Simulation summary

When Bi<sub>3</sub>Pd<sub>3</sub>Y [P4/nmm] is calculated with r²SCAN+rVV10, the ρ<sub>calc</sub> is 10.59 g/cc, the decomposition energy (negative if stable) is 244 meV per atom, the crystal binding energy relative to isolated atoms is 4.00 eV per atom and the D(E<sub>F</sub>) is 0.46 per eV per atom. We ran r²SCAN on Sm2Mn2AlGe2Si [No. 38] and found that its ρ<sub>calc</sub> is 6.49 g/cc and its D(E<sub>F</sub>) is 0.376 per eV per atom. We ran r²SCAN on LiNbMoB6 [P-6m2] and found that its ρ<sub>calc</sub> is 5.55 g/cc, its decomposition energy (negative if stable) is 5 meV per atom, its crystal binding energy relative to isolated atoms is 6.16 eV per atom and its D(E<sub>F</sub>) is 0.18 per eV per atom. We ran r²SCAN on AgRuTaO5 [Pca21] and found that its ρ<sub>calc</sub> is 8.01 g/cc, its decomposition energy (negative if stable) is 85 meV per atom and its crystal binding energy relative to isolated atoms is 5.67 eV per atom. We ran r²SCAN on Co<sub>4</sub>Ge<sub>2</sub>Lu [P4<sub>2</sub>/mnm] and found that its ρ<sub>calc</sub> is 9.59 g/cc, its decomposition energy (negative if stable) is 63 meV per atom, its crystal binding energy relative to isolated atoms is 4.72 eV per atom and its D(E<sub>F</sub>) is 0.61 per eV per atom. When RaTe<sub>3</sub> [P4bm] is calculated with r²SCAN+rVV10, the ρ<sub>calc</sub> is 7.02 g/cc, the decomposition energy (negative if stable) is 16 meV per atom and the crystal binding energy relative to isolated atoms is 3.33 eV per atom. When BaSrCu2S3 [P212121] is calculated with r²SCAN, the ρ<sub>calc</sub> is 4.70 g/cc, the decomposition energy (negative if stable) is 40 meV per atom and the crystal binding energy relative to isolated atoms is 4.40 eV per atom. We ran r²SCAN on AlBBe [F-43m] and found that its ρ<sub>calc</sub> is 2.56 g/cc, its decomposition energy (negative if stable) is -31 meV per atom and its crystal binding energy relative to isolated atoms is 4.61 eV per atom. When CrO<sub>4</sub>RhZn [Imma] is calculated with r²SCAN+U, the ρ<sub>calc</sub> is 6.33 g/cc. We ran r²SCAN on Ba<sub>2</sub>O<sub>6</sub>Ru [C2/m] and found that its ρ<sub>calc</sub> is 5.78 g/cc, its decomposition energy (negative if stable) is 17 meV per atom, its crystal binding energy relative to isolated atoms is 4.96 eV per atom and its D(E<sub>F</sub>) is 0.40 per eV per atom. We ran r²SCAN+U on FeO<sub>6</sub>Sc<sub>2</sub>Y [P2<sub>1</sub>] and found that its ρ<sub>calc</sub> is 4.86 g/cc and its decomposition energy (negative if stable) is 81 meV per atom. When FeGa<sub>2</sub>Sn [Pccn] is calculated with r²SCAN, the ρ<sub>calc</sub> is 7.65 g/cc, the decomposition energy (negative if stable) is 95 meV per atom and the crystal binding energy relative to isolated atoms is 3.39 eV per atom. We ran r²SCAN on CuO<sub>5</sub>Sc<sub>3</sub> [P2<sub>1</sub>/m] and found that its ρ<sub>calc</sub> is 4.12 g/cc, its decomposition energy (negative if stable) is 121 meV per atom and its crystal binding energy relative to isolated atoms is 6.53 eV per atom. When Na<sub>4</sub>O<sub>4</sub>Sn [P-42<sub>1</sub>c] is calculated with r²SCAN, the ρ<sub>calc</sub> is 3.69 g/cc, the decomposition energy (negative if stable) is 60 meV per atom and the crystal binding energy relative to isolated atoms is 3.78 eV per atom. We ran r²SCAN on Y3MoN5 [P-1] and found that its ρ<sub>calc</sub> is 5.37 g/cc, its decomposition energy (negative if stable) is 31 meV per atom and its crystal binding energy relative to isolated atoms is 6.12 eV per atom. When Pd<sub>3</sub>Si [P4<sub>2</sub>/n] is calculated with r²SCAN, the ρ<sub>calc</sub> is 10.06 g/cc, the decomposition energy (negative if stable) is 39 meV per atom, the crystal binding energy relative to isolated atoms is 4.81 eV per atom and the D(E<sub>F</sub>) is 0.32 per eV per atom. In the lab, Pd3Si (cementite (D011), Pnma) shows a density of 10.12 g/cm³ (calculated from X-ray cell). We ran r²SCAN+rVV10 on LaNbV2Se5 [Cmcm] and found that its ρ<sub>calc</sub> is 6.13 g/cc, its decomposition energy (negative if stable) is 189 meV per atom and its crystal binding energy relative to isolated atoms is 5.07 eV per atom. When Al<sub>2</sub>O<sub>6</sub>RuV [P-1] is calculated with r²SCAN+U, the ρ<sub>calc</sub> is 4.79 g/cc and the decomposition energy (negative if stable) is 117 meV per atom. When WB5 [Pmmn] (no spin) is calculated with r²SCAN, the ρ<sub>calc</sub> is 8.02 g/cc, the crystal binding energy relative to isolated atoms is 6.67 eV per atom and the D(E<sub>F</sub>) is 0.134 per eV per atom. We ran r²SCAN on B<sub>4</sub>Zr<sub>5</sub> [Immm] and found that its ρ<sub>calc</sub> is 6.28 g/cc, its decomposition energy (negative if stable) is 72 meV per atom, its crystal binding energy relative to isolated atoms is 6.55 eV per atom and its D(E<sub>F</sub>) is 0.58 per eV per atom. We ran r²SCAN+rVV10 on FeNaSe<sub>2</sub> [R3] and found that its ρ<sub>calc</sub> is 3.64 g/cc, its decomposition energy (negative if stable) is 113 meV per atom and its crystal binding energy relative to isolated atoms is 3.52 eV per atom. We ran r²SCAN on In<sub>2</sub>Ti<sub>5</sub>W<sub>3</sub> [Cmmm] and found that its ρ<sub>calc</sub> is 9.90 g/cc, its decomposition energy (negative if stable) is 33 meV per atom, its crystal binding energy relative to isolated atoms is 5.37 eV per atom and its D(E<sub>F</sub>) is 0.65 per eV per atom. When GaMoO<sub>2</sub> [P2<sub>1</sub>/m] (no spin) is calculated with r²SCAN, the ρ<sub>calc</sub> is 6.74 g/cc and the crystal binding energy relative to isolated atoms is 5.10 eV per atom. We ran r²SCAN+U+rVV10 on F<sub>7</sub>FeSe [P-3m1] and found that its ρ<sub>calc</sub> is 3.32 g/cc and its decomposition energy (negative if stable) is 36 meV per atom.